Calculated properties

Crystal	Symmetry	Case	Theory	Theoretical E_gap [eV]
AgS2TaO7	Cmcm	+0.8% biaxial strain in the (100) plane	HSE06+D3(BJ)	3.62
RbInP	C2/m	-	WC	0.62